Simulation summary

Within r2SCAN+D4, Bi2ZnTiO6 (P3) is found to have an average volume per atom of 14.4 Å^3/atom.
TiCu2 (I4/mmm) was studied in DFT (r2SCAN), where its average volume per atom equals 13.2 Å^3/atom.
CoBTe3 (P-3m1) was studied in r2SCAN+rVV10, where its average volume per atom equals 22.2 Å^3/atom.
Within DFT (r2SCAN), Na4MoSe5 (P1) is found to have an average volume per atom of 26.2 Å^3/atom.
GeSi2Te5 (P-1) was studied in r2SCAN+rVV10, where its average volume per atom equals 33.8 Å^3/atom.
Within DFT (r2SCAN), Na3TbHfO5 (P2/c) is found to have an average volume per atom of 13.0 Å^3/atom.
Sc2Ag3Ge3 (Amm2) was studied in DFT (r2SCAN), where its average volume per atom equals 18.3 Å^3/atom.
Sc5Ge2 (Pmc21) was studied in DFT (r2SCAN), where its average volume per atom equals 21.8 Å^3/atom.
Ti2Zn3Si (P4mm) was studied in DFT (r2SCAN), where its average volume per atom equals 14.9 Å^3/atom.
K3Mg2Mn4Zn6P9 (Cm) was studied in DFT (r2SCAN), where its average volume per atom equals 20.6 Å^3/atom.
La3Au5Si2 (P-6m2) was studied in DFT (r2SCAN), where its average volume per atom equals 23.2 Å^3/atom.
Within r2SCAN+rVV10, Cu5MnSe5 (I-4m2) is found to have an average volume per atom of 18.5 Å^3/atom.
Within r2SCAN+rVV10, ScMg3Pd4BiTe3 (P-43m) is found to have an average volume per atom of 21.6 Å^3/atom.
Within DFT (r2SCAN), ScMoF6 (Fm-3m) is found to have an average volume per atom of 16.7 Å^3/atom.
Within r2SCAN+rVV10, Pd2AuGaO5 (C2/m) is found to have an average volume per atom of 11.6 Å^3/atom.
CuPt-type PtAg was studied in DFT (r2SCAN), where its average volume per atom equals 16.0 Å^3/atom.
Within r2SCAN+rVV10, V2MoS6 (P63/mmc) is found to have an average volume per atom of 17.8 Å^3/atom.
Within hybrid DFT (HSE06), La2CuTiO6 (C2/c) is found to have an average volume per atom of 12.8 Å^3/atom.
ordered Na0.125Li0.875I (Fm-3m) was studied in DFT (r2SCAN), where its average volume per atom equals 28.1 Å^3/atom.
YCo4Si2 (P42/mnm) was studied in DFT (r2SCAN), where its average volume per atom equals 13.3 Å^3/atom.
BaMo2O6 (C2/m) was studied in DFT (r2SCAN), where its average volume per atom equals 13.7 Å^3/atom.
Zr4TaB2 (C2/m) was studied in DFT (r2SCAN), where its average volume per atom equals 17.0 Å^3/atom.
Zr8C5 (R-3m) was studied in DFT (r2SCAN), where its average volume per atom equals 16.1 Å^3/atom.
Within DFT (r2SCAN), ZnHfMoO6 (Pbcn) is found to have an average volume per atom of 11.4 Å^3/atom.
Li10Rh2H7 (P-3m1) was studied in DFT (r2SCAN), where its average volume per atom equals 9.4 Å^3/atom.
ZnIr2W2O10 (P42/mnm) was studied in B3LYP, where its average volume per atom equals 11.2 Å^3/atom.
LuSc3O6 (Ia-3) was studied in DFT (r2SCAN), where its average volume per atom equals 12.4 Å^3/atom.
Sr2LaCoO5 (C2) was studied in r2SCAN+U, where its average volume per atom equals 13.9 Å^3/atom.
Pb2Ni3O9 (I23) was studied in DFT (r2SCAN), where its average volume per atom equals 11.6 Å^3/atom.
Li2NiFe2O5 (C2/m) was studied in r2SCAN+U, where its average volume per atom equals 9.7 Å^3/atom.
Within DFT (r2SCAN), MnIr3Ga2 (P-3m1) is found to have an average volume per atom of 13.9 Å^3/atom.
Ba3SrMg2Ir2O12 (Pn-3m) was studied in DFT (r2SCAN), where its average volume per atom equals 12.9 Å^3/atom.